First-principles data

DFT (PBEsol) gives rock-salt SrO [Fm-3m] (-1.6% uniaxial strain along [111]) a computed smallest direct gap of 3.207 eV. In the lab, unstrained SrO (NaCl type, Fm-3m) shows a smallest direct gap of 5.79 eV (single crystal, 2 K, direct gap at X point).
DFT-LDA gives cubic calcium silicofluoride [Fm-3m] a computed smallest direct gap of 7.461 eV.
r2SCAN+D3(BJ) predicts that hexagonal InAl<sub>3</sub>Se<sub>4</sub> [P6<sub>3</sub>mc, No. 186] has a computed smallest direct gap of 2.088 eV.
HSE06 hybrid DFT gives orthorhombic PtSnSe [Pca2<sub>1</sub>, No. 29] a computed smallest direct gap of 0.902 eV.
r2SCAN+D4 gives 6H-ZnS (at a pressure of 1.5 GPa) a computed smallest direct gap of 2.864 eV. As measured, ZnS (6H, P63mc) at ambient pressure has a band gap of 3.84 eV.
GW (G0W0@r2SCAN) predicts that triclinic SrPb<sub>3</sub>Ga<sub>4</sub>O<sub>10</sub> [P1, No. 1] has a computed smallest direct gap of 2.878 eV.
HSE06 hybrid DFT predicts that tetragonal Pb<sub>4</sub>CdTe<sub>5</sub> [I4/mmm, No. 139] has a computed smallest direct gap of 1.335 eV.
HSE06 hybrid DFT predicts that cubic Ca2Sn [Fm-3m] has a computed smallest direct gap of 1.226 eV. In the lab, Ca2Sn (PbCl2 type, Pnma) shows a band gap of 0.9 eV.
r2SCAN meta-GGA predicts that NaNbTe2 [P-6m2] has a computed smallest direct gap of 0.968 eV.
optB86b-vdW predicts that orthorhombic Ba<sub>4</sub>SbCl<sub>5</sub> [Immm, No. 71] has a computed smallest direct gap of 1.265 eV.
MS2 predicts that Cs2Sn2PSb [P3m1] has a computed smallest direct gap of 0.544 eV.
HISS gives rhombohedral ScZnAsO [R-3m, No. 166] (with the lattice vectors of YZnAsO) a computed smallest direct gap of 1.173 eV.
DFT-LDA gives hexagonal K<sub>4</sub>Na<sub>2</sub>AsP [P-6m2, No. 187] a computed smallest direct gap of 0.531 eV.
HSE12 gives RbNaMgO2 [C2/c] (at 15 GPa) a computed smallest direct gap of 5.871 eV.
rVV10 gives rhombohedral Y<sub>2</sub>SSe<sub>2</sub> [R-3m, No. 166] a computed smallest direct gap of 1.971 eV.
HSE06 hybrid DFT predicts that tetragonal SnBiO<sub>2</sub>Cl [I4mm, No. 107] (with the lattice vectors of SnBiO<sub>2</sub>Br) has a computed smallest direct gap of 2.693 eV.
r2SCAN meta-GGA gives InGa2P3 [P3m1] (+1.6% biaxial strain in the (0001) plane, other dimensions held) a computed smallest direct gap of 1.226 eV.
DD-RSH-CAM gives trigonal CaAl<sub>2</sub>Ge<sub>2</sub>O<sub>8</sub> [P-3, No. 147] a computed smallest direct gap of 8.413 eV.
rMS-RPBEl predicts that orthorhombic ScMoN<sub>3</sub> [Ama2, No. 40] (+4.5% (100) biaxial strain, out-of-plane dimension fixed) has a computed smallest direct gap of 1.584 eV.
HSE06+D3 predicts that bismuthinite (Bi<sub>2</sub>S<sub>3</sub>) (remark: doubtful: the k-points may have missed a band edge, or a crossing of bands) has a computed smallest direct gap of 2.144 eV. In the lab, Bi2S3 (Pnma) shows a smallest direct gap of 1.7 eV (electrodeposited film).
TPSS gives the cesium zinc phosphide CsZn4P3 [P4/mmm, #123] (+1.2% uniaxial strain along [001]) a computed smallest direct gap of 0.256 eV.
HSE06 hybrid DFT predicts that rhombohedral YAlO<sub>3</sub> [R3c, No. 161] (with the lattice vectors of BiAlO<sub>3</sub>) has a computed smallest direct gap of 6.870 eV.
LDA+U predicts that cuprite (Cu<sub>2</sub>O) (uniaxial [111] strain of +2.25%, laterally clamped) has a computed smallest direct gap of 0.891 eV. Measurements on unstrained Cu2O (Pn-3m) find a band gap of 2.1 eV (direct).
HSE06 hybrid DFT gives tetragonal Cd<sub>3</sub>SnSe<sub>4</sub> [I-42m, No. 121] (with the lattice vectors of Cd<sub>3</sub>ZnSe<sub>4</sub>) a computed smallest direct gap of 1.866 eV.